Within optB88-vdW, La3NiIn3Ge2 [P-62m] is found to have a near-Fermi-level density of states (DOS, window half-width ≈ 0.2 eV) of 0.578 states/eV per atom.
Within DFT-PBEsol, the SrMgAu2Ga2(10-10) surface [P-3m1] (11.6 Å slab) (remark: doubtful) is found to have a near-Fermi-level density of states (DOS, window half-width ≈ 0.2 eV) of 0.517 states/eV per atom.
A (10-10) slab of Fe6Co5Ni (~10 Å thick ({211} of the parent cubic lattice)) was studied in BEEF-vdW, where its near-Fermi-level density of states (DOS, window half-width ≈ 0.2 eV) equals 0.854 states/eV per atom, its degree of spin polarisation around E_F equals -65.79 % and its max. atomic spin moment m_s equals 2.907 μ_B.
Within DFT-r2SCAN, MnPdNiGa [I-4m2] is found to have a near-Fermi-level density of states (DOS, window half-width ≈ 0.2 eV) of 0.385 states/eV per atom, an average band velocity magnitude at E_F of 6.585 10⁵ m/s, a degree of spin polarisation around E_F of -1.66 % and a max. atomic spin moment m_s of 3.934 μ_B.
Within DFT-r2SCAN, CeAgSi2 [Cmcm] is found to have a near-Fermi-level density of states (DOS, window half-width ≈ 0.2 eV) of 1.262 states/eV per atom, a degree of spin polarisation around E_F of 57.83 % and a max. atomic spin moment m_s of 0.494 μ_B.
Within vdW-DF3-opt2, Zr2Pd4ZnAl [P-3m1] is found to have a near-Fermi-level density of states (DOS, window half-width ≈ 0.2 eV) of 0.639 states/eV per atom.
Within DFT-PBEsol, the CoNiAs(010) surface [Pnma] (7.0 Å slab) is found to have a near-Fermi-level density of states (DOS, window half-width ≈ 0.2 eV) of 0.762 states/eV per atom.
Within DFT (LDA), MgIn2 [P-62m] (remark: doubtful) is found to have a near-Fermi-level density of states (DOS, window half-width ≈ 0.2 eV) of 0.464 states/eV per atom.
the Fe4Ni(10-11) surface [R-3m] (4.2 Å slab) was studied in DFT-PBEsol, where its near-Fermi-level density of states (DOS, window half-width ≈ 0.2 eV) equals 1.179 states/eV per atom, its degree of spin polarisation around E_F equals -50.06 % and its max. atomic spin moment m_s equals 2.747 μ_B.
the NbPtCu(11-20) surface [P-6m2] (8.6 Å slab) was studied in DFT (LDA), where its near-Fermi-level density of states (DOS, window half-width ≈ 0.2 eV) equals 0.900 states/eV per atom.
The (110) surface of YZn4Ga2 [Cmmm] (7.7 Å film) was studied in DFT (LDA), where its near-Fermi-level density of states (DOS, window half-width ≈ 0.2 eV) equals 0.354 states/eV per atom.
Within DFT-HSE06, the Pt3Sn4(001) surface [C2/m] (10.8 Å slab) is found to have a near-Fermi-level density of states (DOS, window half-width ≈ 0.2 eV) of 0.402 states/eV per atom.
PdAu6In2 [C2/m] was studied in DFT-PBEsol, where its near-Fermi-level density of states (DOS, window half-width ≈ 0.2 eV) equals 0.288 states/eV per atom.
Within DFT-r2SCAN, the Sc4PdGa3(110) surface [P4/mmm] (11.7 Å slab) is found to have a near-Fermi-level density of states (DOS, window half-width ≈ 0.2 eV) of 0.623 states/eV per atom.
the Fe2PtNi(100) surface [I4/mmm] (3.6 Å slab) was studied in BEEF-vdW, where its near-Fermi-level density of states (DOS, window half-width ≈ 0.2 eV) equals 1.042 states/eV per atom, its degree of spin polarisation around E_F equals -65.94 % and its max. atomic spin moment m_s equals 3.047 μ_B.
the Ti2WB2(100) surface [P4/mbm] (12.0 Å slab) was studied in DFT-PBEsol, where its near-Fermi-level density of states (DOS, window half-width ≈ 0.2 eV) equals 0.583 states/eV per atom.
TaNbWRu [F-43m] was studied in DFT-PBEsol (remark: doubtful), where its near-Fermi-level density of states (DOS, window half-width ≈ 0.2 eV) equals 0.461 states/eV per atom.
the MgTi4InN2(11-20) surface [P-6m2] (6.1 Å slab) was studied in r²SCAN+D3(BJ)-ATM, where its near-Fermi-level density of states (DOS, window half-width ≈ 0.2 eV) equals 0.691 states/eV per atom.
Within r²SCAN+D3(BJ), the (11-20) surface of Ti3VAl2N2 [P3m1] (5.9 Å film) is found to have a near-Fermi-level density of states (DOS, window half-width ≈ 0.2 eV) of 0.637 states/eV per atom.
The (10-10) surface of Sc3Rh2PdGa3 [P-62m] (6.2 Å film) was studied in optB88-vdW (remark: doubtful), where its near-Fermi-level density of states (DOS, window half-width ≈ 0.2 eV) equals 0.696 states/eV per atom.
The (111) surface of La2NiGa6 [Fm-3m] (20.4 Å film) was studied in DFT-PBEsol, where its near-Fermi-level density of states (DOS, window half-width ≈ 0.2 eV) equals 0.427 states/eV per atom.
the Ti2Ni(101) surface [I4/mcm] (13.2 Å slab) was studied in DFT-r2SCAN, where its near-Fermi-level density of states (DOS, window half-width ≈ 0.2 eV) equals 1.317 states/eV per atom.
The (110) surface of AuInSb [F-43m] (7.1 Å film) was studied in r²SCAN+SOC (remark: doubtful), where its near-Fermi-level density of states (DOS, window half-width ≈ 0.2 eV) equals 0.425 states/eV per atom.
When Ni3Fe (phase not stated) is measured, the ordered moment is 2.97 μB (for Fe, ordered alloy, order about 0.9 assumed, neutron diffraction). Ni3Fe [P4/nmm] was studied in r²SCAN+rVV10, where its near-Fermi-level density of states (DOS, window half-width ≈ 0.2 eV) equals 1.032 states/eV per atom, its degree of spin polarisation around E_F equals -71.55 % and its max. atomic spin moment m_s equals 2.884 μ_B.
the NiAl6(10-10) surface [R-3] (10.5 Å slab) was studied in DFT (LDA), where its near-Fermi-level density of states (DOS, window half-width ≈ 0.2 eV) equals 0.399 states/eV per atom.
Within DFT-PBEsol, the Y2ScZn(110) surface [P4mm] (4.8 Å slab) is found to have a near-Fermi-level density of states (DOS, window half-width ≈ 0.2 eV) of 1.454 states/eV per atom.
Within optB86b-vdW, the HfTiNiSi3(010) surface [Amm2] (7.4 Å slab) is found to have a near-Fermi-level density of states (DOS, window half-width ≈ 0.2 eV) of 0.684 states/eV per atom.
the MgScGa(10-10) surface [P-62m] (18.1 Å slab) was studied in SG4, where its near-Fermi-level density of states (DOS, window half-width ≈ 0.2 eV) equals 0.562 states/eV per atom.
The (10-10) surface of PdNi2Au3Sn6 [P-3m1] (7.1 Å film) was studied in DFT-r2SCAN, where its near-Fermi-level density of states (DOS, window half-width ≈ 0.2 eV) equals 0.529 states/eV per atom.
A two-dimensional crystal of TaMo2Se6 [Cm] (1 layer thick) was studied in vdW-DF2, where its near-Fermi-level density of states (DOS, window half-width ≈ 0.2 eV) equals 0.490 states/eV per atom.
Within DFT-r2SCAN, the CsRbO2Cl(010) surface [Cm] (4.9 Å slab) is found to have a near-Fermi-level density of states (DOS, window half-width ≈ 0.2 eV) of 2.062 states/eV per atom.
the Pt2PdIn4(10-11) surface [R-3m] (3.6 Å slab) was studied in HISS (remark: doubtful: the k-mesh, or the interpolation on it, may be too coarse), where its near-Fermi-level density of states (DOS, window half-width ≈ 0.2 eV) equals 0.381 states/eV per atom.